bare Mo(110) versus amorphous SiO2 with 4.1 OH per nm², initial uptake of MoOCl4 after the inhibitor aniline (100 Pa; a full layer wherever it stays), precursor at 10 Pa; transition-state theory on rev-vdW-DF2//r²SCAN+rVV10 (no better than guessing on published processes) (remark: this method missed its lab check on sticking probabilities; first steps on ideal surfaces, not a film's selectivity; one patch of a glass that a learned potential made; the limits are for a further step that takes 1 s or no time; the slab has a lower form; this approach missed its lab check on selectivity; uptake on Mo(110) may be too high); lower bound on the uptake rate on Mo(110) relative to that on SiO2 at 400 °C, as log10: -2.1; lower bound on the uptake rate on Mo(110) relative to that on SiO2 at 550 °C, as log10: -4.0; upper limit of log10 of the uptake rate on Mo(110) over that on SiO2 at 400 °C: 2.9; upper limit of log10 of the uptake rate on Mo(110) over that on SiO2 at 550 °C: 3.2